Computed values

crystal & space group & method & remark & E_mix (ref. CdHfO₃ and MgHfO₃, both Cmcm) [meV atom⁻¹] \\
\hline
Hf₂CdMgO₆ & Amm2 & DFT (LDA) & doubtful: it includes the strain energy of another functional's geometry & 6.467 \\